{"compound": "N solute at the Σ13 (431)/[-111] symmetrical tilt grain boundary of bcc Mo", "system": "solute coverage of one atom per 1.01 nm²", "method": "RPBE", "remark": "only its sign in r2SCAN was checked against measurements", "ΔW_sep per solute atom (Rice-Wang), as-cleaved solute site, negative for embrittlement [eV]": -0.69}
{"compound": "substitutional Cl on the Ti site at the coherent C54 TiSi2(001)/O-terminated α-quartz SiO2(0001) interface", "system": "interfacial area of 0.59 nm² per solute, 1:1 surface-cell matching, rotated 0.1°, strains of -2.9% and -3.4% applied to SiO2, a the shortest and c the longest lattice axis", "method": "RPBE", "remark": "the same calculation in r2SCAN missed its lab check; an idealized interface, with no sites tried inside the SiO2; the fracture surfaces are metastable; the host has moments that may be an artifact; the conductor would break within itself first; the bare oxygen-rich face may have a lower form", "Rice-Wang change in work of separation per solute atom, solute on the TiSi2 fracture surface (negative if embrittling) [eV]": -2.94}
{"compound": "Cu_Si substitutional defect at the (101) twin boundary in MnP-type NiSi", "system": "solute coverage of one atom per 1.01 nm²", "method": "PBEsol", "remark": "not checked against measurements; the fracture surfaces are metastable", "free-surface minus interface segregation energy per solute atom (Rice-Wang, negative = embrittling), with the most stable site on either fracture surface [eV]": -0.27}
{"compound": "interstitial H segregated to the (112)[1-10] STGB of C11b-structured WSi2", "system": "solute coverage of one atom per 0.82 nm²", "method": "RPBE", "remark": "not checked against measurements", "free-surface minus interface segregation energy per solute atom (Rice-Wang, negative = embrittling), with the most stable site on either fracture surface [eV]": -0.79}
{"compound": "Ti substituting for Ru at the coincidence interface of RuAl(110) with Ti-terminated TiN(111)", "system": "solute coverage 1 atom per 1.64 nm², 13:21 coincidence cell, 11.3° rotation, TiN strained 1.7% and -1.2%", "method": "r2SCAN", "remark": "this method missed its lab check; an idealized interface, with no sites tried inside the TiN; the conductor would break within itself first", "Rice-Wang change in work of separation per solute atom, solute on the RuAl fracture surface (negative if embrittling) [eV]": -0.94, "ΔW_sep/A, solute on the RuAl fracture surface [J/m2]": -0.09}
{"compound": "tantalum at the coincidence-lattice interface between the (111) face of Cu and the (0001) face of Ru", "system": "one solute atom per 0.72 nm², with Ru strained -2.7% and -2.7% to fit a 13:12 surface-cell match at 16.1° rotation", "method": "r2SCAN", "remark": "this method missed its lab check; an idealized interface, with no sites tried inside the Ru; the conductor would break within itself first", "change in Griffith work of interfacial separation per solute atom (Rice-Wang, negative if embrittling), solute on the copper fracture surface [eV]": 1.00, "change in ideal work of separation per area, solute remaining on the Cu surface [J/m2]": 0.22}
{"compound": "Ti substituting for Al at the Σ9 (221)[1-10] symmetric tilt grain boundary in CsCl-type NiAl", "system": "solute coverage of one atom per 0.74 nm²", "method": "RPBE", "remark": "not checked against measurements; the cut leaves faces that lie above the crystal's plain ones", "free-surface minus interface segregation energy per solute atom (Rice-Wang, negative = embrittling), with the most stable site on either fracture surface [eV]": 0.19}
{"compound": "interstitial H at the (211) twin boundary in θ-CuAl2", "system": "solute coverage of one atom per 0.74 nm²", "method": "PBEsol", "remark": "not checked against measurements", "free-surface minus interface segregation energy per solute atom (Rice-Wang, negative = embrittling), with the most stable site on either fracture surface [eV]": -0.52}
{"compound": "Ag solute atom at the Σ3 (111) symmetric tilt grain boundary about [1-10] in fcc Cu", "system": "solute coverage of one atom per 0.66 nm²", "method": "r2SCAN", "remark": "only its sign was checked against measurements", "free-surface minus interface segregation energy per solute atom (Rice-Wang, negative = embrittling), with the most stable site on either fracture surface [eV]": -0.58, "change in work of separation per unit area (solute at its most stable site on either fracture surface) [J/m2]": -0.14}
{"compound": "platinum at the (10-12)[1-210] symmetric tilt grain boundary in hcp ruthenium", "system": "solute coverage of one atom per 0.69 nm²", "method": "RPBE", "remark": "only its sign in r2SCAN was checked against measurements", "ΔW_sep per solute atom (Rice-Wang), as-cleaved solute site, negative for embrittlement [eV]": -0.25}
{"compound": "F interstitial at the coincidence-site-lattice interface between NiAl(110) and Si-terminated 3C-SiC(111)", "system": "solute coverage 1 atom per 1.16 nm², 10:14 coincidence cell, 10.9° rotation, SiC strained 1.4% and -0.6%", "method": "RPBE", "remark": "the same calculation in r2SCAN missed its lab check; an idealized interface, with no sites tried inside the SiC; includes a transfer of charge that parted faces wouldn't have", "Rice-Wang change in work of separation per solute atom, solute on the SiC fracture surface (negative if embrittling) [eV]": -3.00}
{"compound": "Sn replacing Mo at the (112)[1-10] STGB in C11b MoSi2", "system": "solute coverage of one atom per 0.82 nm²", "method": "PBEsol", "remark": "not checked against measurements", "free-surface minus interface segregation energy per solute atom (Rice-Wang, negative = embrittling), with the most stable site on either fracture surface [eV]": -3.45}
{"compound": "interstitial N at the coincidence interface of Al-terminated θ-CuAl2(001) with Ti(0001)", "system": "one solute atom per 1.08 nm², with Ti strained 0.1% and -3.6% to fit a 3:15 surface-cell match at 15° rotation", "method": "RPBE", "remark": "the same calculation in r2SCAN missed its lab check; an idealized interface, with no sites tried inside the Ti; the partner has distorted; the interface was relaxed in a higher electronic state; the conductor would break within itself first", "Rice-Wang change in work of separation per solute atom, solute on the CuAl2 fracture surface (negative if embrittling) [eV]": 1.61}
{"compound": "interstitial C at the coincidence interface of Al-terminated θ-CuAl2(001) with O-terminated α-quartz SiO2(0001)", "system": "solute coverage 1 atom per 1.08 nm², 3:5 coincidence cell, 15° rotation, SiO2 strained 3.5% and -0.4%", "method": "r2SCAN", "remark": "this method missed its lab check; an idealized interface, with no sites tried inside the SiO2; the partner has distorted; the conductor would break within itself first; the fracture surfaces are metastable; the bare oxygen-rich face may have a lower form", "Rice-Wang change in work of separation per solute atom, solute on the CuAl2 fracture surface (negative if embrittling) [eV]": 0.89, "ΔW_sep/A, solute on the CuAl2 fracture surface [J/m2]": 0.13}
{"compound": "Mn segregant at the Ta-terminated Cu(111)/WC-type TaN(0001) coincidence interface", "system": "solute coverage 1 atom per 0.66 nm², 4:3 coincidence cell, 30° rotation, TaN strained -0.6% and -0.6%", "method": "r2SCAN", "remark": "this method missed its lab check; an idealized interface, with no sites tried inside the TaN; the host has moments that may be an artifact; the conductor would break within itself first", "Rice-Wang change in work of separation per solute atom, solute on the TaN fracture surface (negative if embrittling) [eV]": -0.12, "ΔW_sep/A, solute on the TaN fracture surface [J/m2]": -0.03}
{"compound": "interfacial P in the Ir(111)/Si3N4(0001) coincidence interface (beta polymorph of Si3N4)", "system": "solute coverage 1 atom per 1.60 nm², 25:3 coincidence cell, 30° rotation, Si3N4 strained 3.2% and 3.2%", "method": "PBEsol", "remark": "the same calculation in r2SCAN missed its lab check; an idealized interface, with no sites tried inside the Si3N4; includes a transfer of charge that parted faces wouldn't have", "Rice-Wang change in work of separation per solute atom, solute on the Si3N4 fracture surface (negative if embrittling) [eV]": 1.37}
{"compound": "Al substituting for Si at the coincidence interface of Si-terminated CoSi2(111) with Si-terminated 3C-SiC(111)", "system": "one solute atom per 1.10 nm², matched at 9:13 surface cells, rotated by 13.9°, SiC strained by 1.5% and 1.5%", "method": "r2SCAN", "remark": "this method missed its lab check; an idealized interface, with no sites tried inside the SiC", "Rice-Wang change in work of separation per solute atom, solute on the CoSi2 fracture surface (negative if embrittling) [eV]": 0.30, "ΔW_sep/A, solute on the CoSi2 fracture surface [J/m2]": 0.04}
{"compound": "Nb at the coincidence interface of Mo(110) with N-terminated wurtzite AlN(000-1)", "system": "one solute atom per 0.84 nm², matched at 6:5 surface cells, rotated by 19.5°, AlN strained by 1.4% and -0.6%", "method": "PBEsol", "remark": "the same calculation in r2SCAN missed its lab check; an idealized interface, with no sites tried inside the AlN; includes a transfer of charge that parted faces wouldn't have", "Rice-Wang change in work of separation per solute atom, solute on the AlN fracture surface (negative if embrittling) [eV]": -3.91}
{"compound": "Mo_Co at the Σ11 (113)[1-10] symmetric tilt grain boundary in CaF2-type CoSi2", "system": "solute coverage of one atom per 0.94 nm²", "method": "r2SCAN", "remark": "not checked against measurements; the fracture surfaces are metastable; the host has moments that may be an artifact", "ΔW_sep per solute atom (Rice-Wang), as-cleaved solute site, negative for embrittlement [eV]": 0.30, "change in work of separation per area, solute retained at the site exposed by cleavage [J/m2]": 0.05, "as-cleaved fracture-surface segregation energy relative to substitutional solute in bulk CoSi2 (negative = attractive) [eV]": -1.45}
{"compound": "S substituting for Co at the coincidence interface of Si-terminated CoSi2(111) with N-terminated WC-type TaN(0001)", "system": "solute coverage 1 atom per 0.86 nm², 7:12 coincidence cell, 10.9° rotation, TaN strained -2.2% and -2.2%", "method": "PBEsol", "remark": "the same calculation in r2SCAN missed its lab check; an idealized interface, with no sites tried inside the TaN; a lower structure may exist; the clean interface may be only metastable; the conductor would break within itself first; the fracture surfaces are metastable", "Rice-Wang change in work of separation per solute atom, solute on the CoSi2 fracture surface (negative if embrittling) [eV]": -1.07}
{"compound": "phosphorus at the coincidence-lattice interface of rhodium (111) with the oxygen-terminated (0001) face of α-quartz SiO2", "system": "solute coverage 1 atom per 0.81 nm², 13:4 coincidence cell, 13.9° rotation, SiO2 strained -1.5% and -1.5%", "method": "RPBE", "remark": "the same calculation in r2SCAN missed its lab check; an idealized interface, with no sites tried inside the SiO2; a lower, rearranged form isn't counted; the fracture surfaces are metastable; the bare oxygen-rich face may have a lower form", "change in Griffith work of interfacial separation per solute atom (Rice-Wang, negative if embrittling), solute on the rhodium fracture surface [eV]": -0.86}
{"compound": "S at the coincidence interface of Ir(111) with bcc Ta(110)", "system": "one solute atom per 0.77 nm², matched at 6:5 surface cells, rotated by 19.5°, Ta strained by 0.8% and -1.3%", "method": "r2SCAN", "remark": "this method missed its lab check; an idealized interface, with no sites tried inside the Ta; the conductor would break within itself first", "change in Griffith work of interfacial separation per solute atom (Rice-Wang, negative if embrittling), solute on the tantalum fracture surface [eV]": -4.67, "change in ideal work of separation per area, solute remaining on the Ta surface [J/m2]": -0.97}
{"compound": "interstitial carbon at the coincidence boundary between Al3Sc(111) and the Ta-terminated (0001) surface of WC-type TaN", "system": "solute coverage 1 atom per 0.87 nm², 1:4 coincidence cell, 0° rotation, TaN strained -1.6% and -1.6%", "method": "r2SCAN", "remark": "this method missed its lab check; an idealized interface, with no sites tried inside the TaN; a lower, rearranged form isn't counted; the host has moments that may be an artifact; the conductor would break within itself first", "Rice-Wang change in work of separation per solute atom, solute on the TaN fracture surface (negative if embrittling) [eV]": -0.68, "ΔW_sep/A, solute on the TaN fracture surface [J/m2]": -0.13}
{"compound": "F at the Rh(111)/TiN(001) coincidence interface", "system": "solute coverage 1 atom per 1.00 nm², 16:11 coincidence cell, 4.3° rotation, TiN strained 2.4% and -0.8%", "method": "r2SCAN", "remark": "this method missed its lab check; an idealized interface, with no sites tried inside the TiN; the host has moments that may be an artifact", "change in Griffith work of interfacial separation per solute atom (Rice-Wang, negative if embrittling), solute on the rhodium fracture surface [eV]": -1.18, "change in ideal work of separation per area, solute remaining on the Rh surface [J/m2]": -0.19}